Computed values

Compound, Symmetry, Theory, Result
C4H5N, #62, r2SCAN+rVV10, first-neighbor distance r(H–N) 1.01 angstrom; first-neighbor distance r(C–H) 1.08 angstrom
Li2CaCeS4, #10, r2SCAN, first-neighbor distance r(Li–S) 2.66 angstrom; first-neighbor distance r(Ce–S) 2.68 angstrom; first-neighbor distance r(Ca–S) 2.80 angstrom
Sr4BiSbBr2, P2/m, r2SCAN+rVV10, first-neighbor distance r(Sr–Sb) 3.23 angstrom; first-neighbor distance r(Sr–Bi) 3.26 angstrom; first-neighbor distance r(Sr–Br) 3.39 angstrom
Eu2MgTaO6, #14, r2SCAN, first-neighbor distance r(Ta–O) 1.99 angstrom; first-neighbor distance r(Mg–O) 2.07 angstrom; first-neighbor distance r(Eu–O) 2.38 angstrom
Ca4Cr7Al51, #164, r2SCAN, first-neighbor distance r(Cr–Al) 2.41 angstrom; Al–Al nearest-neighbor distance 2.64 angstrom; first-neighbor distance r(Ca–Al) 3.13 angstrom
Mg6Rh, Cmcm, r2SCAN, first-neighbor distance r(Mg–Rh) 2.69 angstrom
AgAu7Ga3, #12, r2SCAN, first-neighbor distance r(Au–Ga) 2.54 angstrom; first-neighbor distance r(Ag–Au) 2.85 angstrom
TlPrMo2O8, Pbcn, r2SCAN, first-neighbor distance r(Mo–O) 1.73 angstrom; first-neighbor distance r(Pr–O) 2.40 angstrom; first-neighbor distance r(Tl–O) 2.81 angstrom
Li3PmTb2S6, #12, r2SCAN, first-neighbor distance r(Li–S) 2.69 angstrom; first-neighbor distance r(Tb–S) 2.75 angstrom; first-neighbor distance r(Pm–S) 2.80 angstrom
TmCr2Si2, #139, r2SCAN, Si–Si nearest-neighbor distance 2.36 angstrom; first-neighbor distance r(Cr–Si) 2.46 angstrom; first-neighbor distance r(Tm–Si) 3.02 angstrom
NdCoSi3, #107, r2SCAN, first-neighbor distance r(Co–Si) 2.25 angstrom; first-neighbor distance r(Nd–Si) 3.00 angstrom
La2RhAu2, #12, r2SCAN, first-neighbor distance r(Rh–Au) 2.75 angstrom; first-neighbor distance r(La–Rh) 2.89 angstrom
HgPtCl5, #15, r2SCAN+rVV10, first-neighbor distance r(Pt–Cl) 2.31 angstrom; first-neighbor distance r(Hg–Cl) 2.50 angstrom
C4H10BN3, #14, r2SCAN+rVV10, first-neighbor distance r(C–H) 1.08 angstrom; first-neighbor distance r(H–B) 1.21 angstrom; first-neighbor distance r(C–N) 1.30 angstrom
La2V2N5, C2/m, r2SCAN, first-neighbor distance r(V–N) 1.72 angstrom; first-neighbor distance r(La–N) 2.48 angstrom
Ba2Zn(BO3)2, #12, r2SCAN, first-neighbor distance r(B–O) 1.38 angstrom; first-neighbor distance r(Zn–O) 2.08 angstrom; first-neighbor distance r(Ba–O) 2.74 angstrom